According to PBEsol ΔSCF on HSE06 geometries, an O atom (bonded to 3 Al at 1.72 to 1.93 Å; 2.9 Å from the defect's centre; 2.9 Å into the amorphous Al2O3 from the interface) at an O vacancy with 2 N in place of 2 O beside it (charge +3; spin moment 1 μB; 0.5 Å into the amorphous Al2O3 from the interface) in a stack of a-Al$_{2}$O$_{3}$/a-InGaZnO$_{4}$ stack (remark: atoms' shifts narrowly missed their lab check; one small model of the interface; includes a wider rearrangement of the stack; an unsure alignment; atoms move off their sites) has an initial-state term of the O 1s XPS chemical shift, measured from the mean peak position within the amorphous Al$_{2}$O$_{3}$ layer of the model without the defect of 0.98 eV and a screening contribution to the O 1s binding-energy shift with respect to the average inside the a-Al$_{2}$O$_{3}$ without the defect of -0.14 eV.
At the PBEsol ΔSCF on HSE06 geometries level, an O atom (bonded to 2 Si at 1.62 to 1.64 Å with an angle of 146°; 4.3 Å from the defect's centre; 0.5 Å into the amorphous SiO2 from the interface) at a Si vacancy with added 2 H (charge -1; spin moment 1 μB; 3.4 Å into the Si from the interface) in a stack of SiO2 on Si(001) (model 3) (remark: atoms' shifts narrowly missed their lab check; one small model of the interface) shows an initial-state contribution to the O 1s core-level shift relative to the same atom without the defect of -0.29 eV and an O 1s chemical shift due to final-state effects, relative to the same atom in the defect-free system of 0.00 eV.
At the r2SCAN ΔSCF on r2SCAN+rVV10 geometries level, an O atom (in O4Ru; bonded to Ru, and to C of the surface) of reacted RuO4 (turned into CH3O4Ru (with CH3 from the slab, on Si)) on CH$_{3}$-functionalized α-cristobalite SiO$_{2}$(101) with 4.9 Si–CH$_{3}$ sites/nm² (areal coverage of 0.61 per square nanometer) (remark: not checked against measurements; other products may be lower) shows a ΔBE_initial(O 1s) vs. O bonded to Ru in RuO$_{4}$(g) of -1.10 eV.